Ni$_{3}$AuInBi (P3m1), (11$\bar{2}$0) face, 6.6 Å thick layer
functional: r²SCAN
computed electronic band gap: 0.00 eV